Computed values

formula  system  functional  remark  shortest bond length N-Si [Å]  longest bond length N-Si [Å]  bond length N-Zr (to the adsorbate) [Å]
beta-Si3N4 (10-10) (clean surface)  surface N atom (bonded to 3 Si, and to Zr of the adsorbate; 0.3 Å below the adsorbate-free surface's top heavy atom) beside reacted ZrCl4 (split into Cl2Zr (on N and Si) and 2 × Cl (on Si)), coverage 0.76 per nm²  r2SCAN+rVV10  other products may be lower  1.73  1.78  2.43